When the recoil ejection of MoO4 from the surface of monolayer of MoS2, then modified (S replaced by 2 O: 11.5 per nm²) (MoO$_4$ incl. shared ligands, outward surface-normal kick, 2 Mo-O, 3 O-Mo surface bonds, Mo 1.85 Å below the top atom, 1.40 nm² cell, 0 K) is calculated with RPBE on r2SCAN geometries (remark: not checked against measurements), the frozen-atom removal energy (to take neutral MoO4 far away with every atom frozen) is 13.58 eV.